DFT results

## PbSn$_{2}$ZnSe$_{4}$ [Cm]
MACE-MPA-0 (machine-learned potential) results
bulk modulus: 22 GPa

## ordered PbS$_{0.75}$Se$_{0.25}$ [Pmmm]
DFT (LDA) results
formation energy: -0.61 eV per atom